1. ordered Hf1.5Zr0.5Rh in P4/mmm, no. 123: DFT-r2SCAN N(E_F) 0.69 per eV per atom
2. NaAg2TcF8 in P2/m, no. 10: r2SCAN+rVV10 shifted to the HSE06 gap theoretical onset energy in excess of the band gap E_g 0.09 eV, direct optical absorption onset E_onset at 10 μm⁻¹ 0.89 eV, η_max of an ideal 0.5 μm thick solar cell (direct transitions only) 22.3 %
3. FeTe3O7Br in P21/c: r2SCAN+U average volume of iron atoms by Bader partitioning 8.8 Å^3, average volume of tellurium atoms by Bader partitioning 18.8 Å^3, average volume of bromine atoms by Bader partitioning 38.3 Å^3, average volume of oxygen atoms by Bader partitioning 15.4 Å^3
4. Mn2SnS6 in C2/m, no. 12: r2SCAN+rVV10 average volume of manganese atoms by Bader partitioning 9.1 Å^3, average volume of tin atoms by Bader partitioning 13.9 Å^3, average volume of sulfur atoms by Bader partitioning 24.5 Å^3
5. Ti6Ir5Zn in C2/m, no. 12: DFT-r2SCAN 46 component of the elastic stiffness tensor in Voigt notation 15.0 GPa
6. Na3Sr3Sb2As in P-62m, 121Sb Mössbauer spectrum: r2SCAN+rVV10 chemical isomer shift of antimony with respect to InSb 1.52 mm/s, Sb Mössbauer quadrupole coupling constant e²qQ 1.13 mm/s, zz component of the Sb electric-field-gradient tensor in its principal axis system -2.57 ×10²¹ V/m², η of the EFG at Sb 0.00
7. CsTcF6 in R-3m, no. 166: DFT-r2SCAN magnetization M 0.25 μB per atom
8. TlTa(AsO4)2 in P-3m1, no. 164: r2SCAN shifted to the HSE06 gap long-wavelength limit of the optical refractive index n_∞ 1.82, high-frequency dielectric constant 3.31, refractive index n (λ = 589 nm) 1.86, birefringence Δn at long wavelengths 0.038, optical anisotropy Δn (589 nm) 0.037, constringence 31
9. Rb4AgAuAs2 in C2/m, no. 12: r2SCAN+rVV10 shifted to the HSE06 gap real part of the refractive index for E ∥ b at 589 nm 2.64, refractive index at 589 nm in a direction 32° from the a axis 3.28, refractive index at 33° from [001] at a wavelength of 589 nm 3.61
10. Ca2ZnAsN in P21/m: DFT-r2SCAN pressure derivative of the band gap -13.7 meV/GPa, theoretical change in band gap per unit volumetric strain 0.87 eV, theoretical volume deformation potential of the minimum direct band gap -4.29 eV, B 63.4 GPa
11. La2AgAlS5 in Cmc21, no. 36: DFT-r2SCAN Ag 4d orbital occupancy per atom 9.9, VBM-referenced center of mass of the occupied Ag 4d partial DOS -2.86 eV, La 5d orbital occupancy per atom 1.7, La 4f orbital occupancy per atom 0.2, VBM-referenced center of mass of the occupied La 4f partial DOS -1.60 eV, Al 3p orbital occupancy per atom 1.6
12. NbPd4Ge in C2/c: DFT-r2SCAN average volume of niobium atoms by Bader partitioning 13.6 Å^3, average volume of palladium atoms by Bader partitioning 15.9 Å^3, average volume of germanium atoms by Bader partitioning 13.9 Å^3
13. BaYNiO4 in I4mm: r2SCAN+U average volume of barium atoms by Bader partitioning 20.8 Å^3, average volume of yttrium atoms by Bader partitioning 13.0 Å^3, average volume of nickel atoms by Bader partitioning 7.8 Å^3, average volume of oxygen atoms by Bader partitioning 12.6 Å^3
14. SrYIn2 in P4/mmm: DFT-r2SCAN zz component of the Sr electric-field-gradient tensor in its principal axis system 1.93 ×10²¹ V/m², η of the EFG at Sr 0.00, magnitude of C_Q(Sr) 14.2 MHz, highest nuclear quadrupole resonance frequency of strontium 2.37 MHz, zz component of the Y electric-field-gradient tensor in its principal axis system -1.01 ×10²¹ V/m², η of the EFG at Y 0.00
15. Pt2Te in Cmcm, no. 63: r2SCAN+rVV10 ħω_p (intraband, unscreened) 3.63 eV, lowest bare plasma energy over all polarisations 2.86 eV, energy of the lowest-lying plasmon 14.31 eV, negative of the ratio of the real to the imaginary part of the permittivity at 633 nm 0.18, solar-weighted absorptance of an optically thick sample 39 %, fraction of daylight transmitted by a 10-nm-thick film 24 %
16. Mo2GeB in P63/mmc, no. 194: DFT-r2SCAN B 2p orbital occupancy per atom 2.3, boron 2p band centre (filled states only, Fermi level at zero) -4.23 eV
17. ordered W0.5Mo0.5 in C2/m, no. 12: DFT-r2SCAN average volume of tungsten atoms by Bader partitioning 16.4 Å^3, average volume of molybdenum atoms by Bader partitioning 15.2 Å^3
18. Rb2Pd3HfS6 in Fmmm, no. 69: DFT-HSE06 theoretical band gap 2.19 eV
19. RbBe2AlF8 in R-3m, no. 166: DFT-r2SCAN electron effective mass 0.62 m₀
20. Pt2P in Cmc21: DFT-r2SCAN ρλ product along the least favorable axis 40.8 ×10⁻¹⁶ Ω m²
21. La8IrAg2 in C2/m, no. 12: DFT-r2SCAN zz component of the Ag electric-field-gradient tensor in its principal axis system 6.20 ×10²¹ V/m², η of the EFG at Ag 0.28
22. Rb2Fe2US4 in C2/m, no. 12: DFT-r2SCAN theoretical E_g (insulating spin channel) 1.82 eV
23. Sc6Mo7 in R-3m, no. 166: DFT-r2SCAN ΔH_f 0.10 eV per atom
24. V3Cr2Rh in P4/mmm, no. 123: DFT-r2SCAN Curie transition temperature 1260 K, T_MF 1930 K, Curie–Weiss temperature -3630 K, spin-wave bandwidth 788 meV